DFT results

Within optB88-vdW//rev-vdW-DF2, CCCC on Mo(321) (remark: the same calculation in rev-vdW-DF2 missed its lab check) is found to have a reaction energy of formation from gaseous CH4 and gaseous H2 of 4.60 eV. (O2)_i in a-InZnO (In:Zn = 1:3) (at a site beside a void where it rests at charge 0 as a triplet O2 molecule, with O bonded to no metal, and O bonded to Zn at 2.47 Å, Fermi level at the conduction band minimum, against O2 gas) was studied in HISS (remark: a learned potential made the glass; not checked against measurements, and a related check on crystals missed; without dispersion; one site in one model), where its formation energy at charge 0 equals 1.21 eV and its formation energy at charge -1 equals 0.21 eV. an interstitial O2 molecule in amorphous In-Ga-Zn oxide (In:Ga:Zn = 3:1:2) (at a site beside a void where it rests at charge 0 as a triplet O2 molecule, with O bonded to no metal, and O bonded to no metal, Fermi level at the conduction band minimum, against O2 gas) was studied in HSE06 (relaxed in HSE06) (remark: a learned potential made the glass; not checked against measurements, and a related check on crystals missed; without dispersion; one site in one model), where its formation energy at charge 0 equals 1.68 eV. SiHOC(CH3)(CHC(CH3)(O)) adsorbed on Rh(111) was studied in RPBE//rev-vdW-DF2 (remark: the same calculation in rev-vdW-DF2 missed its lab check), where its E_form using CH4, H2O, SiH4 and H2 gases as references equals 5.07 eV. Within HISS, N on O's site in amorphous InGaZnO4 of low density (5.24 g/cm³) (at an O site originally bonded to Ga at 1.86 Å, Ga at 1.90 Å, Zn at 2.03 Å, Zn at 2.27 Å, Fermi level at the conduction band minimum, against ½N2 and ½O2) (remark: a learned potential made the glass; not checked against measurements, and a related check on crystals missed; a single hole may be bound too weakly; one site in one model) is found to have a formation energy at charge 0 of 4.76 eV. Within optB88-vdW//rev-vdW-DF2, atomic H adsorbed on Ni/Si-terminated NiSi(111) precovered with 1.3 (Cp) per nm² (1.54 nm² cell) (remark: the same calculation in rev-vdW-DF2 missed its lab check on clean surfaces) is found to have a formation energy relative to H2(g) of -0.65 eV. missing O atom near the interface of an Al2O3 film on GaN(0001) (2.7 Å into the amorphous Al2O3 from interface 1, the Ga face, (0001), of GaN against Al2O3, at a site bonded to 3 Al, Fermi level at the VBM of GaN, against O2 molecules) was studied in HSE (remark: one site in one model; the carrier is trapped on other atoms nearby; not converged with the cell's size; not checked against measurements), where its formation energy of the defect with charge q = +1 equals 3.43 eV. CH3N(CH2)CHCHN(CH2)CH2* on the Ni-terminated δ-Ni2Si(100) surface (axes b < a < c) was studied in rev-vdW-DF2 (remark: this method missed its lab check), where its ΔE_form with CH4, NH3 and H2 gases as the energy reference equals 5.94 eV. IrCp adsorbed on Ir(111) precovered with 5.8 O per nm² (1.03 nm² cell) was studied in rev-vdW-DF2 (remark: this method missed its lab check on clean surfaces), where its E_form (ref. Ir(s), CH4(g), H2(g)) equals 5.16 eV and its change in adsorption energy relative to the clean surface (positive = weaker binding) equals 0.24 eV. Within rev-vdW-DF2, acac adsorbed on Cu(111) (acac: acetylacetonate) (remark: this method missed its lab check) is found to have a ΔE_form with CH4, H2O and H2 gases as the energy reference of 5.02 eV. Within r²SCAN, interstitial F in non-crystalline Ga-Zn oxide of metal ratio Ga:Zn = 2:1 (at a site where it rests at charge -1 as a fluoride ion, with F bonded to Ga at 1.96 Å, Zn at 1.99 Å, Fermi level at the conduction band minimum, against ½F2) (remark: a learned potential made the glass; not checked against measurements; one site in one model) is found to have a formation energy at charge -1 of -3.31 eV. CHCHCHCHC* on Al/Ir-terminated IrAl(110) was studied in r2SCAN+rVV10//rev-vdW-DF2 (remark: the same calculation in rev-vdW-DF2 missed its lab check), where its reaction energy of formation from gaseous CH4 and gaseous H2 equals 6.53 eV.